(100) Ag2HgGeTe4 surface (space group I-42m, #121), 6.3 Å thick film; HSE06; ionization potential (IP): 5.67 eV
Ca2In4O7N (space group P1, #1), dopants far apart; PBE0 (remark: doubtful); calculated maximum bandgap in the neighbourhood of the Fermi energy: 2.376 eV
Sc3Sb2Te, (010) film, about 12 Å thick ({110} on the underlying cubic axes), with As for the outermost Sb; optB88-vdW; DOS within ~0.2 eV of EF: 0.750 states/eV per atom
VNbO4 (space group C2/c, #15); HSE06; E_form: -2.70 eV/atom
(110) TaNbCo surface (space group Fmmm, #69), 8.5 Å thick film; HSE12; DOS within ~0.2 eV of EF: 0.578 states/eV per atom
V3MoMn4 (space group Pmmm, #47); r2SCAN; volume: 12.1 Å3/atom
MgCu2GeSe4 (space group I-42m, #121); HSE06; calculated energy band gap: 1.28 eV
(10-10) CaMgPt2Al2 surface (space group P-3m1, #164), 15.2 Å thick film; r2SCAN; mean distance to the closest neighbouring atom: 2.637 angstrom; vertical distance between the film's topmost and bottommost nuclei: 13.76 angstrom; shortest interatomic contact: 2.389 angstrom
(100) BaZn2Sb2 surface (space group P4/nmm, #129), 12.6 Å thick film; BLYP; work function: 3.36 eV
V2SiO5 (space group I41/amd), Ge substituting for Si, 1 in 4; r2SCAN+D3(BJ); net magnetic moment of the simulation cell (spin only): 16 μ_B; maximum atom-resolved spin moment: 1.654 μ_B
Pt3PdNi4 (space group P4mm, #99); EAM (force field); bulk modulus B0: 201 GPa
kesterite Cu2ZnSnS4, Cu-site Na (site 2 of 2), 1 in every 8 substituted; r2SCAN+SOC; substitution energy: -1.12 eV
Fe3Co2Ni (space group P3m1), (11-20) surface, 4.9 Å film; MEAM (force field) (remark: not the ground state); surface energy per unit area: 2.21 J m⁻²
La2Pd4AgSb3 (space group P-4m2), neutral Sb vacancy (5-fold site), 30-atom cell, from the pure elements; HSE06 (remark: doubtful: it includes the strain energy of another functional's geometry); defect formation enthalpy ΔHf: 2.64 eV
Y3ScIr4 (space group P4/mmm, #123); PET-OMat-S (machine-learned potential); shear modulus (VRH average): 49.28 GPa; Young's modulus (Voigt–Reuss–Hill average): 131.9 GPa; C11: 186.4 GPa; C12: 101.1 GPa; C13: 113.7 GPa; C33: 196.3 GPa
(010) YScIn2N4 surface (space group P21/m, #11), 5.0 Å thick film; PBEsol; ionization potential (IP): 3.96 eV